Q: What does PBEsol give for Ba2ZrSnO6 (space group Fm-3m)?
A: The atomic volume is 14.3 Å³/atom.

Q: What does SevenNet-l3i5 (machine-learned potential) give for Cu5Al3 (space group P-6m2)?
A: The bulk modulus K is 120 GPa.

Q: What does PBEsol give for VSnS4 (space group Cmmm) (at 1 GPa)?
A: The magnetization M is 0.17 μB per atom.

Task: estimate the HSEsol result for D019 Ti3Ga (space group P63/mmc) (-1.5% uniaxial strain along [11-20]).
Answer: calculated electronic band gap 0.00 eV

Task: estimate the PBEsol result for CrTi4NbN6 (space group P-3m1) (+0.5% uniaxial strain along [0001]).
Answer: unit-cell parameter a 2.983 Å, lattice parameter c 14.59 Å, calculated density 6.208 g/cc, mean NN distance 2.094 Å, minimum first-shell distance around Cr 2.051 Å and longest Cr bond length in the first coordination shell 2.051 Å

Q: What does TPSS give for MoAg (space group Pmma)?
A: The near-Fermi-level density of states (DOS, window half-width ≈ 0.2 eV) is 0.814 states/eV per atom and the average vF is 3.893 10⁵ m/s.

Task: estimate the LAK result for PtNiAs (space group P4/nmm).
Answer: atomic volume 14.8 Å³/atom

Task: estimate the PET-OMat-S (machine-learned potential) result for YScAl2O6 (space group P-3m1) (+1% biaxial strain in the (10-10) plane).
Answer: atomic volume 11.4 Å³/atom

Task: estimate the PET-OMAD-S (machine-learned potential) result for NiCu2Zn (space group P4/mmm) (-3% uniaxial strain along [001]) (remark: without LO-TO splitting).
Answer: highest phonon wavenumber at q = 0 (without LO–TO splitting) 265 cm-1

Task: estimate the PBE result for ordered Ga1.5Al0.5O3 (space group Cm) (+1.5% uniaxial strain along [001]).
Answer: longest Ga bond length in the first coordination shell 2.135 Å and avg. transverse strain εT -0.456 %

Task: estimate the PBE result for InSc2GaN4 (space group I-4m2) (+3% shear strain between [100] and [001]) (remark: doubtful).
Answer: hole eff. mass (directional harmonic avg.) 0.766 m_e

Task: estimate the PBEsol result for Hf2ZrTiO8 (space group R3m).
Answer: electron effective mass 2.32 m_e